Computed values

[optB88-vdW] ordered Sn0.75Ge0.25O2 (Immm): excess enthalpy over a mechanical mixture of P42/mnm GeO2 and P42/mnm SnO2 = 32.59 meV atom⁻¹